First-principles data

Compound & Space group & Case & Functional & Remark & Density of states within about 0.4 eV of the Fermi level [states/eV per atom] \\
\hline
TaWSe3Te & P3m1 & Bi substituting for Ta (next to 3 Se and 3 Te), 1 in 8 & rev-vdW-DF2 & doubtful: the cells may differ in a second way, such as a distortion that only some of them made, so their differences needn't come from the stated change & 0.353 \\
monoclinic ordered HfSe1.5Te0.5 & Pm, no. 6 & V_Te^{0}, 24-atom cell & rVV10 & - & 0.373 \\
tetragonal Mg2Pt4AlSi3 & P-4m2, no. 115 & V_Pt^{0} (site 1 of 3), 40-atom cell & HSE06 hybrid DFT & - & 0.349 \\
Ca3InNSb2 & Immm & - & HISS & - & 0.045 \\